Simulation summary

amorphous SiO2 with 4.1 OH per nm², reaction C4H12NOSi* + H* → C4H13NOSi at a full inhibitor layer of bis(dimethylamino)dimethylsilane (bound by SiMe2(NMe2)2 + H* → SiC4H12N* + C2H7N; 2.1 per nm²), 1.45 nm² cell by r2SCAN+rVV10 (remark: this method missed its lab check on layers' densities and losses; one patch of a glass that a learned potential made; the slab has a lower form) -> reaction energy ΔE, products fully separated 2.43 eV
Ru (P63/mmc), P on Ru's site at the I2 stacking fault on (0001) by DFT (r2SCAN) -> Bader charge of P at the site nearest the fault plane -0.40 e, shortest interatomic distance from P at the site adjacent to the fault plane (closest site) 2.617 Å, Bader charge of P far from the fault -0.38 e, nearest-neighbor distance of P far from the fault 2.597 Å, relaxation volume far from the fault -1.3 Å3
a-In-Zn-O (In:Zn = 2:1) containing an O_i defect, at a site where it rests at charge 0 as a peroxide ion, with O bonded to In at 2.07 Å, In at 2.37 Å, and O bonded to Zn at 2.02 Å, In at 2.26 Å, In at 2.28 Å, Fermi level at the conduction band minimum, against ½O2 by hybrid DFT (HSE06) (remark: a learned potential made the glass; not checked against measurements, and a related check on crystals missed; a single hole may be bound too weakly; one site in one model; includes a lasting rearrangement of the glass) -> E_form, charge state -1 0.65 eV
the gas-phase reaction WOCl4(PH3) → WOCl4 + PH3 by PBE0-D3(BJ) -> W-P bond length to the leaving ligand in the reactant 2.862 Å, total bond order to the leaving ligand (Wiberg-Mayer analysis) 0.27, relaxed bond stiffness (inverse compliance) of the bond being cleaved 43 N/m, QTAIM charge of the leaving ligand in the reactant 0.12 e, unrelaxed electronic dissociation energy 72 kJ mol⁻¹
non-crystalline In–Ga–Zn oxide with [In]:[Ga]:[Zn] = 1:3:2, O atom (neighbours Ga at 1.82 Å (which has 4 O), Ga at 1.87 Å (5 O), Zn at 2.01 Å (5 O); 3.31 Å from the defect) at an O vacancy (charge +2; the missing O was bonded to 1 In, 1 Ga and 1 Zn; nearest metals In at 2.4 Å, Zn at 2.4 Å, Ga at 3.2 Å, Ga at 3.3 Å and In at 3.4 Å), spectral broadening 1 eV, measured ZnO peak used as the energy calibration standard by r2SCAN with half a core hole (remark: not checked against measurements; a learned potential made the glass; includes a lasting rearrangement of the glass) -> O K-edge XAS peak cross-section (1st of 3 peaks) 0.92 Mb, O K-edge XAS intensity at the top of peak 2 of 3 (as a cross section) 0.99 Mb, σ_peak (O K-edge XAS, peak 3 of 3) 1.01 Mb
bare TiN(100), reaction APTES → Si(OEt)2(C3H8N)* + OEt* (APTES = (3-aminopropyl)triethoxysilane), 1.16 nm² cell, gas at 10 Pa by transition-state theory on rev-vdW-DF2//r2SCAN+rVV10 (remark: this method missed its lab check on sticking probabilities; crowded by its periodic images; the product can fall back, so it assumes a further step that takes 1 s; the product is barely a minimum) -> log10 of the net rate per site in s⁻¹ at 150 °C, ignoring competing reactions -6.6, log10 of the net rate per site in s⁻¹ at 250 °C, ignoring competing reactions -4.8, log10 of the net rate per site in s⁻¹ at 350 °C, ignoring competing reactions -3.7, log10 of the net rate per site in s⁻¹ at 450 °C, ignoring competing reactions -4.4
a-GaZnO (Ga:Zn = 2:1), O atom (neighbours Ga at 1.86 Å (which has 4 O), Ga at 1.95 Å (5 O), Ga at 1.99 Å (3 O); 2.07 Å from the defect) at an O vacancy holding two H (charge 0; as two H on metals; the missing O was bonded to 3 Ga; nearest metals Ga at 1.6 Å, Ga at 2.2 Å, Ga at 3.1 Å, Zn at 3.2 Å and Ga at 3.3 Å) by LAK on r2SCAN geometries (remark: such values missed their lab check; a learned potential made the glass) -> ¹⁷O C_Q 5.75 MHz, electric field gradient asymmetry parameter 0.34
wurtzite ZnO (P63mc), Cu on Zn's site next to interstitial H, in its lowest form at each charge by DD-r2SCAN (remark: not checked against measurements) -> minimum principal component of the elastic dipole tensor for q = 0 (positive = expansive) 3.8 eV, intermediate principal elastic dipole component, charge 0 (sign convention: positive = expansive) 7.0 eV, highest principal component of the elastic dipole tensor, P_max (charge state 0, positive for expansion of the host) 7.9 eV
hydroxylated β-Ga2O3(010) surface (initially 5.8 terminal OH nm⁻² and 5.8 bridging OH nm⁻²) at an adsorbed HCl coverage of 4.4 nm⁻², A = 1.37 nm² per surface cell by r2SCAN+rVV10 (remark: from a provisional projection) -> ICOHP(H-O), mean for added H bonded to 1 O -8.73 eV, mean H-O bond order (ICOBI) for added H bonded to 1 O 0.70
nitrogen substituting for oxygen in amorphous InGaZnO4 with a low density of 4.75 g/cm³, O site originally coordinated by three Zn at 1.95, 2.00 and 2.05 Å and one In at 2.06 Å by hybrid DFT (HSE06) (remark: a learned potential made the glass; not checked against measurements, and a related check on crystals missed; the RPA puts such levels lower in energy; one site in one model) -> transition level ε(-1/+1) measured down from the CBM 0.76 eV
Mo80C20 in the amorphous state, prepared by the melt-quenching technique by DFT (PBEsol) (remark: a learned potential made the glass) -> typical C–C nearest-neighbor distance 3.12 Å, typical distance from C to its nearest Mo neighbor 2.07 Å, typical Mo–Mo nearest-neighbor distance 2.58 Å
gas-phase dissociative electron attachment e⁻ + Zr(NMe2)4 → Zr(NMe2)3 + NMe2⁻ by PBE0-D3(BJ)//ωB97X-D3(BJ) (remark: not checked against measurements) -> thermochemical reaction threshold ΔE(0 K) 3.24 eV
4H-silicon carbide, tellurium dopant on a carbon site (Te_C), 4H polytype, quasicubic carbon site, +2 charge state, defect density 1 × 10²⁰ cm⁻³, without phonon-electron scattering, orientational average by PBEsol (partly with r2SCAN force constants) + T-matrix and Boltzmann transport (remark: the same calculation in r2SCAN missed its lab check on dopants that give free carriers; from a small supercell, whose images affect the defect strongly) -> lattice thermal conductivity κL at 300 K in the mass-only approximation for defect scattering 144 W m-1 K-1
OH-terminated amorphous HfO2 (6.7 OH nm⁻²), reaction O-H* + Hf(MeCp)2Me2 → O-Hf(MeCp)2Me* + CH4 (Hf(MeCp)2Me2 = dimethylbis(methylcyclopentadienyl)hafnium) at a full inhibitor layer of bis(dimethylamino)dimethylsilane (bound by SiMe2(NMe2)2 + H* → SiC4H12N* + C2H7N; 1.7 per nm²), 1.19 nm² surface unit cell, gas-phase pressure of 10 Pa by transition-state theory on rev-vdW-DF2//r2SCAN+rVV10 (remark: not checked against measurements; one patch of a glass that a learned potential made; with estimated vibrations) -> log10 of the reverse rate constant in s⁻¹ at 250 °C -14.0, Arrhenius activation energy for product desorption into the gas phase at 250 °C 0.11 eV, decadic logarithm of the rate constant for release of the gaseous product from the surface in s⁻¹ at 250 °C 11.9, base-10 logarithm of the reactive sticking coefficient, 250 °C -20.1
a-InZnO (In:Zn = 1:1), Zn atom (bonded to 4 O at 1.91 to 2.06 Å), quenched sample no. 2, free of defects by LAK on r2SCAN geometries (remark: such values missed their lab check; a learned potential made the glass) -> QCC C_Q for Zn-67 -12.9 MHz
tetragonal ZrO2 (P42/nmc), on a (101) polar-phase template at -1% epitaxial strain, each phase in its own minimum-energy orientation by r2SCAN+rVV10 -> Z*(Zr), mean 5.46 e, Z*(O), mean -2.73 e
cyclo[CCHCH2CHCHCH] adsorbed on Co(0001) by rev-vdW-DF2 -> closest C(ads)–Co(surf) contact 1.95 Å, largest C-C bond length inside the adsorbate 1.52 Å
gas-phase reaction WOF4(OH2) → WOF4 + H2O by PBE0-D3(BJ) (remark: this method missed its lab check) -> ΔH_diss(298 K) of the bond 65.6 kJ mol⁻¹, reaction entropy at 298 K and 1 bar 126 J/(mol K)
Ca/Si co-substituted AlN in the layered hexagonal phase, kept flat, with cation-site fractions of 8.33% and 8.33%, respectively, lattice-matched in plane to wurtzite (0001), biaxially strained by -2%, one SQS supercell (Al40Ca4Si4N48) by r2SCAN+rVV10 -> effective coordination number of nitrogen 3.1, mean bond length around N 1.780 Å
interstitially incorporated Cu in amorphous ZrO2, charge state q = +2, lowest-energy site per supercell, averaged over supercells by DFT (r2SCAN) (remark: this method missed its lab check; a learned potential made the glass) -> minimum interatomic distance to Cu 1.93 Å
an isolated pair of neutral Rb and Bi atoms, lowest electronic state found, head-on collision, by centre-of-mass energy by scalar-relativistic r2SCAN (remark: not checked against measurements; lacks spin-orbit coupling, which matters here) -> distance of closest approach at 1 eV 2.522 Å, distance of closest approach at 3 eV 2.275 Å, distance of closest approach at 10 eV 1.920 Å, distance of closest approach at 30 eV 1.608 Å, distance of closest approach at 100 eV 1.271 Å
elementary step RhO(CH2CHCHCH2)* + * → RhO* + CH2CHCHCH2* on Rh(111) by harmonic transition-state theory on optB88-vdW//rev-vdW-DF2 (remark: the same calculation in rev-vdW-DF2 missed its lab check on barriers; close to its periodic image, so may depend on the cell's size) -> base-10 logarithm of the forward reaction rate constant in s⁻¹ at 200 °C 6.7, base-10 logarithm of the forward reaction rate constant in s⁻¹ at 300 °C 7.7, base-10 logarithm of the forward reaction rate constant in s⁻¹ at 400 °C 8.4, log10 of the reverse reaction rate per site in s⁻¹ at unit coverages and 300 °C 10.1
reaction Mo(NH3)(g) → Mo(g) + NH3(g) by ωB97M-V//ωB97X-D3(BJ) (remark: not checked against measurements; a ground state's spin is unsure) -> BDE at 0 K 0.20 eV
strontium silver silicide (SrAg2Si2) (#139) by r2SCAN + Boltzmann transport (remark: this method missed its lab check) -> electron mean free path in the a direction at 295 K, as the ρλ product over the electron-phonon resistivity 14.7 nm, electron mean free path λ along c at 295 K, from the ρλ product and the phonon-limited resistivity 16.5 nm, electron mean free path along [100], weighted by contribution to the current, at 295 K 15.3 nm, λe along c (current-weighted, T = 295 K) 16.5 nm
Ruddlesden-Popper Sr3Ti2O7 with Sr-site Ca substitution (x = 4/2 per formula unit), lowest arrangement found, stress-free, space group Cmc21 by HSE06 on r2SCAN+rVV10 geometries (remark: not checked against measurements) -> calculated E_gap 3.7 eV
SiF2/anatase-TiO2(101), clean surface, coverage 0.86 × 10¹⁴ cm⁻², molecular state by rev-vdW-DF2//r2SCAN+rVV10 (remark: not checked against measurements; the gap nearly closes, so it's sensitive to the cell and method) -> adsorbate binding energy Eb (more negative = stronger binding) -3.01 eV
initially bare MgO(100) surface at HF coverage of 8.5 nm⁻², removal of one surface atom as H2O(g), A = 1.41 nm² per surface cell by rev-vdW-DF2//r2SCAN+rVV10 (remark: not checked against measurements; a rebuilt layer, which a real surface needn't reach; an upper bound) -> E_removal (easiest site found, any ligands from the surface) 0.88 eV
interstitial La atom in amorphous hydrogenated silicon carbonitride, a-SiCN:H, containing 39 at.% H, q = +1, mean over supercells by PBEsol on r2SCAN geometries (remark: not checked against measurements; the glass is a bond-switching model; a lower path may be missing) -> effective migration barrier over 10 Å, measured from the lowest site 3.85 eV
wz-ZnO with Sn and compensating vacancies on 4.17% and 4.17% of the cation lattice sites, respectively, zero stress, single Zn44Sn2O48 SQS, monodomain state by r2SCAN+rVV10 (remark: this method missed its lab check) -> piezoelectric strain coefficient d33 21.1 pm/V, piezoelectric strain coefficient d31 -8.5 pm/V, piezoelectric strain coefficient d15 -12.6 pm/V, effective piezoelectric coefficient d33,f of a clamped film along c 10.87 pm/V
the gas-phase dissociative ionization e⁻ + TeH(OSiMe3) → Te(OSiMe3)⁺ + H + 2 e⁻ by ωB97M-V//ωB97X-D3(BJ) (remark: not checked against measurements) -> thermochemical reaction threshold ΔE(0 K) 10.49 eV
α-gallium nitride, nitrogen monovacancy neighboring a tin dopant on a gallium site (V_N–Sn_Ga), N↑ − N↓ equivalent to 1 μB at q = +1 and 0 μB at q = 0 by DD-r2SCAN (remark: a lower electronic state was found; such barriers missed their lab check, and real ones can be far lower) -> Marcus barrier for conduction-band electron capture by the +1 charge state 0.00 eV, classical hole-capture energy barrier from the crossing of the configuration-coordinate curves, initial charge 0 2.07 eV, Marcus barrier height for hole trapping at the defect with charge 0 1.46 eV
In-substituted wurtzite AlN (16.7% of all cation sites) with substitution limited to every second c-plane cation layer, no applied stress or strain, modeled with an Al40In8N48 cell by hybrid DFT (HSE06) (remark: the same calculation in r2SCAN+rVV10 missed its lab check) -> electromechanical coupling coefficient k_t² 5.4 %